First-principles data

formula & case & theory & shortest O(adsorbate)-Ru(surface) bond length [Å] \\
\hline
HCOOH on a (2×2)-O overlayer at hcp hollows on Ru(0001), θ_O = 1/4 ML & coverage 0.99 per nm², intact & rev-vdW-DF2 & 2.16 \\